DFT results

Calculations on MnFe2Ni2 in I4mm with SevenNet-l3i5 (machine-learned potential) yield a volume of 10.7 Å³/atom.
Calculations on BiVO2Se2 in Cmmm with MACE-MPA-0 (machine-learned potential) yield a min. optical phonon freq. at Γ (imag. as negative) of -133.3 cm⁻¹.
With GGA-PBEsol, we obtain for Ba2HfZrAs4 in P4mm, tetragonal a density of states within about 0.2 eV of the Fermi energy of 0.068 states/eV per atom.
Calculations on CdI2-type VCl2 in P-3m1, trigonal with HSEsol (remark: not the ground state) yield a calculated band gap of 3.83 eV.
Calculations on CrTiCN in Cm, monoclinic (+2.4% biaxial strain in the (001) plane, other dimensions held) with LDA yield a magnetic moment of 0.00 μB per atom.
Calculations on NiAgIn in P3m1 (-2% uniaxial strain along [1-100]) with GGA-PBEsol yield a volume of 15.6 Å³/atom.
Calculations on YIn2Ga9N12 in P1, triclinic with GGA-PBE yield an average electron effective mass of 0.13 m_0.
With MEAM (force field), we obtain for L12 NiPt3 in Pm-3m (-1.2% biaxial strain in the (110) plane) a volume of 13.9 Å³/atom.
Experimentally, ZnO (P63mc) has a band gap of 3.25 eV (direct). With GGA-PBEsol, we obtain for ZnO a calculated Eg^dir of 0.681 eV.
Calculations on TaBiV2O10 in P4, tetragonal with GGA-PBE yield an average electron effective mass of 1.16 m_0.
With GGA-PBE, we obtain for Hf3Ni2Si3 in Cmcm, orthorhombic (+1% biaxial strain in the (001) plane) a density of states within about 0.4 eV of the Fermi energy of 0.484 states/eV per atom, a ΔE vs. the undeformed cell of 2.903 meV atom⁻¹ and a mean in-plane stress σ∥ (positive = tensile) of 3.197 GPa.
Calculations on TaVN2 in P-6, hexagonal (-0.75% uniaxial strain along [1-100]) with SevenNet-0 (machine-learned potential) yield a volume of 10.6 Å³/atom.
With GGA-PBEsol, we obtain for a 2D slab of VSnSe4 (-2% uniaxial strain in its plane, at right angles to a shortest lattice vector) a length of lattice vector a of 3.483 Å, a lattice parameter b of 6.440 Å, an average nearest-neighbor distance ⟨dNN⟩ of 2.512 Å, a vertical height h between the lowest and highest atoms of 3.154 Å, a distance from vanadium to the closest atom in its first coordination shell of 2.457 Å and a d_max from V to its first coordination shell of 2.505 Å.
In the lab, LiNbO3 (trigonal, R3c) shows a band gap of 4.2 eV (single crystal). Calculations on LiNbO3 in C2/m, monoclinic with HSE06@PBE yield a calculated band gap of 5.61 eV.
With GGA-PBE, we obtain for Hf3NbO8 in Pm-3m (remark: doubtful) a density of states within about 0.4 eV of the Fermi energy of 0.330 states/eV per atom.
With GFN1-xTB (tight binding), we obtain for Al6P5As in P3m1, trigonal (remark: without LO-TO splitting) a top zone-centre optical mode of 431 cm⁻¹.